{"compound": "TaN", "space_group": "P-62m", "system": "Ni substituting for Ta (6-fold site), 1 in 18", "method": "r²SCAN", "a-axis length [angstrom]": 5.206, "lattice parameter c [angstrom]": 2.902, "change in average atomic volume [%]": -0.052}